1T-TiSe2 (P-3m1), +1.6% biaxial strain in the (0001) plane
functional: r²SCAN+rVV10
frequency of the lowest Γ-point optical mode (negative values denote imaginary frequencies): 128.4 cm⁻¹

Nb2CuAl (Pmmm), +2% biaxial strain in the (001) plane, other dimensions held
functional: PBEsol
frequency of the lowest Γ-point optical mode (negative values denote imaginary frequencies): 100.8 cm⁻¹

Nb3WC2 (No. 8)
functional: PET-OMat-S (machine-learned potential)
frequency of the lowest Γ-point optical mode (negative values denote imaginary frequencies): 129.5 cm⁻¹

Sn2HfNbO6 (Fm-3m)
functional: MACE-MPA-0 (machine-learned potential)
frequency of the lowest Γ-point optical mode (negative values denote imaginary frequencies): -136.9 cm⁻¹

L10 TiAl, -1% strain applied along the [100] axis
functional: PBEsol
frequency of the lowest Γ-point optical mode (negative values denote imaginary frequencies): 269.8 cm⁻¹

Ba2ZrPbO6 (P4/mmm)
functional: PBEsol
frequency of the lowest Γ-point optical mode (negative values denote imaginary frequencies): 68.47 cm⁻¹

KMgSb (No. 129), biaxial ε∥ = -1.5%, (110) plane
functional: LDA
frequency of the lowest Γ-point optical mode (negative values denote imaginary frequencies): 77.70 cm⁻¹

ZrS2, free-standing 2D crystal, ε_biax = -1.5% in plane
functional: PBEsol
frequency of the lowest Γ-point optical mode (negative values denote imaginary frequencies): 159.0 cm⁻¹